Simulation summary

When ilmenite-type CdGeO₃ is calculated with r²SCAN, averaged at 300 K, over all directions, the average effective mass of holes is 3.03 m_e. We ran r²SCAN, averaged at 300 K, over all directions on MgSeO₄ in Cmcm, #63 and found that its average effective mass of holes is 2.35 m_e. We ran r²SCAN+U+rVV10, without spin-orbit coupling, averaged at 300 K, over all directions on InCrO3 in Pnma and found that its average effective mass of holes is 3.53 m_e. We ran r²SCAN, averaged at 300 K, over all directions on CaCu₂S₂ in P3̄m1, #164 and found that its average effective mass of holes is 0.83 m_e. When ZrW2O8 in P213 is calculated with r²SCAN+rVV10, averaged at 300 K, the average effective mass of holes is 7.14 m_e. We ran r²SCAN, averaged at 300 K, over all directions on BiCu16In8Al7Se16S16 in P1 and found that its average effective mass of holes is 2.49 m_e. We ran r²SCAN, averaged at 300 K, over all directions on Ba₂Sc₂O₅ in Pbam, #55 and found that its average effective mass of holes is 5.16 m_e. We ran r²SCAN, averaged at 300 K, over all directions on Cu₄Mo₅O₁₇ in P1̄, #2 and found that its average effective mass of holes is 7.01 m_e.